r2SCAN meta-GGA gives Sc11Nb3O24 (space group P1) an energy separation between the two highest valence bands of 0.02 eV.
r2SCAN meta-GGA gives KNaGeO3 (space group Pna2_1) an elastic tensor component C44 of 30.2 GPa, an elastic tensor component C55 of 41.8 GPa and an elastic tensor component C66 of 16.9 GPa.
HSE06 hybrid DFT predicts that HoMnO3 (space group P63cm) (remark: 4f moments left out) has a maximum absolute local magnetic moment on Mn (atomic-sphere integration) of 3.26 μ_B. When it is measured, the ordered moment is 3.5 μB (hexagonal YMnO3 type, for Mn, neutron diffraction).
r2SCAN+U gives AgCuFeO4 (space group C2/m) a NN Cu–O separation of 1.86 Å, a NN Fe–O separation of 1.87 Å and a NN Ag–O separation of 2.17 Å.